am-InGaZnO4, In atom (bonded to 6 O; 2.68 Å from the defect) at interstitial H (charge -1; as a hydroxyl; nearest metals Zn at 2.2 Å, Zn at 2.3 Å, Ga at 2.4 Å, In at 2.7 Å and In at 3.0 Å) by r2SCAN (remark: such values missed their lab check, which had only other elements; a learned potential made the glass; it may ionize in a larger cell; metals trap two of the electrons, and in HSE06 such forms are almost never as stable as charge +1; includes a lasting rearrangement of the glass) => QCC C_Q for In-115 -222 MHz, quadrupolar asymmetry 0.88